Calculated properties

HSE06 predicts that the complex formed by a substitutional Zr impurity at the Y site and an O vacancy in C-type Y$_{2}$O$_{3}$ (charge 0, spin 1/2, on the Y site with 6 O at a mean 2.28 Å, about C1 symmetry, nucleus: O with 1 Zr at 2.14 Å and 3 Y at 2.24 to 2.30 Å, 2.14 Å from the atom with the most spin) has a Fermi contact hyperfine coupling a$_{iso}$ of ¹⁷O of -4.13 MHz, a ¹⁷O anisotropic HFCC A$_{aniso}$ (A∥ = A$_{iso}$ + 2A_aniso) of -3.77 MHz, an atomic spin population (Voronoi partitioning) of 0.054 electrons and a N$_{p}$↑ − N$_{p}$↓ in the atom's PAW sphere of 0.011 electrons.
LAK with a full core hole on r²SCAN geometries predicts that an O atom (of a hydroxyl; neighbours Ga at 1.96 Å (which has 4 O), In at 2.20 Å (6 O), In at 2.49 Å (6 O); H at 0.982 Å; 0.98 Å from the defect) at interstitial H (charge +1; as a hydroxyl; nearest metals Zn at 2.4 Å, Ga at 2.5 Å, Ga at 2.6 Å, In at 2.8 Å and In at 3.0 Å) in a-InGaZnO$_{4}$ at a low density of 4.75 g/cm³ (1 eV broadening, energy scale calibrated to ZnO's measured peak) (remark: such values missed their lab check; a learned potential made the glass; includes a lasting rearrangement of the glass) has an O K-edge absorption onset at a cross section of 0.25 Mb of 533.50 eV, an absorption-weighted mean photon energy ⟨E⟩ at the O K edge from 528 to 548 eV of 539.48 eV and an O K-edge absorption peak energy (single peak) of 537.9 eV.